Computed values

DFT (r2SCAN) gives a Ga atom (bonded to 4 O and 1 H; to 4 O without the defect; 1.76 Å from the defect) at an O vacancy with one H 4.0 Å away (charge +1; as H on metal; the missing O was bonded to 3 Ga; the metals nearest to the vacant site are Ga at 1.7 Å, Ga at 2.1 Å, Ga at 2.4 Å, Ga at 3.0 Å and Ga at 3.4 Å) in a-Ga-Zn-O (cation ratio Ga:Zn = 5:1) (remark: not checked against measurements; a learned potential made the glass; includes a lasting rearrangement of the glass; without the cell's charged background, about 0.2 eV higher per unit of positive charge; with the core hole its sign may differ) a Ga 1s binding energy shift without final-state effects, relative to the Ga average in the defect-free film of 0.32 eV and an initial-state chemical shift of the Ga 1s XPS binding energy from the same atom's defect-free value of 0.19 eV.